{"formula": "MeOH adsorbed on aminated monoclinic HfO2(001), with 3.8 bridging NH2 and 3.8 bridging OH per nm²", "case": "not dissociated, surface concentration 0.95E14 cm-2", "xc": "RPBE-D3//r²SCAN+rVV10", "remark": "not checked against measurements; the surface is metastable, as it has a lower form", "ΔE_ads (negative means binding) [eV]": -0.75}
{"formula": "a-InGaZnO4 at a low density of 5.24 g/cm³", "case": "O atom (bonded to 1 In and 2 Zn; 3.01 Å from the defect) at an O vacancy (charge +2; the missing O was bonded to 2 Ga and 1 Zn; nearest metals Ga at 1.8 Å, Ga at 2.0 Å, Zn at 2.3 Å, Zn at 3.0 Å and Zn at 3.7 Å)", "xc": "LAK on r²SCAN geometries", "remark": "such values missed their lab check; a learned potential made the glass; includes a lasting rearrangement of the glass", "C_Q (e²qQ/h) of ¹⁷O [MHz]": 3.33}
{"formula": "Cl-covered Ge(001)-2×1", "case": "reaction Si (second layer) + Ge (top layer) → Si (top layer) + Ge (second layer) (direct exchange between the top two layers; the two bonded atoms swap places directly, with no adatom or vacancy to help), 2.56 nm² cell", "xc": "transition-state theory on RPBE//r²SCAN+rVV10", "remark": "not checked against measurements", "decadic logarithm of the kinetic constant for passing over the barrier, k in s⁻¹, at 300 °C": -6.7, "decadic logarithm of the kinetic constant for passing over the barrier, k in s⁻¹, at 400 °C": -3.7, "decadic logarithm of the kinetic constant for passing over the barrier, k in s⁻¹, at 500 °C": -1.4}
{"formula": "amorphous SiO2 surface model (OH coverage = 4.1 nm⁻²)", "case": "band of the O-H stretch of hydrogen-bonded OH bonded to Si (the higher in wavenumber of 2 such; one mode per cell) at the reacting site before the step O-H* + SiMe2(NMe2)2 → O-SiMe(NMe2)2* + CH4, 1.5 nm² surface cell", "xc": "r²SCAN+rVV10", "remark": "such values missed their lab check in r2SCAN+rVV10; one small patch, and a learned potential made the glass", "harm. freq. [cm-1]": 3604, "ω_harm (D in place of H) [cm-1]": 2624}
{"formula": "reaction Mo((CH3)3CNH2)((CH3)3CN)N* → Mo((CH3)3CN)N* + (CH3)3CNH2* on Mo/N-terminated β-Mo2N(001)", "xc": "RPBE//rev-vdW-DF2", "remark": "this method puts whole depositions too far uphill; the program warned about an electronic state", "reaction energy at infinite separation of the adsorbed species [eV]": 0.16}
{"formula": "hydroxyl-terminated β-Ga2O3(010), 5.8 terminal OH and 5.8 bridging OH per nm²", "case": "reaction OH* + EtSH → SEt* + H2O (surface group's replacement), 1.37 nm² supercell", "xc": "HSE06-D3(BJ)//r²SCAN+rVV10", "remark": "not checked against measurements", "transition-state energy relative to the adsorbed state [eV]": 0.38, "ΔE‡ measured from the infinitely separated reactants [eV]": -0.37, "reverse reaction barrier relative to the adsorbed product state [eV]": 0.47, "overall barrier height, largest energy difference between any state and a later, higher one, counting desorption [eV]": 0.50}
{"formula": "AlAs", "case": "point defect Si_{Al}, charge state +1, free-carrier scattering neglected, defect concentration 1 × 10²⁰ cm⁻³, T = 300 K, RTA", "xc": "PBEsol (partly with r²SCAN force constants) + T-matrix and Boltzmann transport", "remark": "the same calculation in r2SCAN missed its lab check on dopants that give free carriers; the defect's scattering is probably a little low", "ν at 50% cumulative κ_L [THz]": 1.8, "phonon mean free path Λ corresponding to a normalized cumulative thermal conductivity of 50% [nm]": 380}
{"formula": "the gas-phase dissociative electron attachment e⁻ + BH2(SiH3) → BH2 + SiH3⁻", "xc": "CCSD(T)//ωB97X-D3(BJ)", "remark": "not checked against measurements", "thermochemical reaction threshold ΔE(0 K) [eV]": 2.27}